HSE predicts that CaCd3O2S2 [Pmm2, no. 25] has a mean Cd NN distance of 2.224 angstrom.